DFT results

Within r²SCAN, Ta2Ni5 (space group Ibam) is found to have an unscreened Drude plasma energy of 2.65 eV, a smallest principal value of unscreened ħω_p of 2.24 eV, an energy of the lowest-lying plasmon of 17.16 eV, a solar absorptivity of the opaque material of 39 %, a fraction of daylight transmitted by a 10-nm-thick film of 14 % and a width of the photon-energy range with hyperbolic dispersion of 0.00 eV.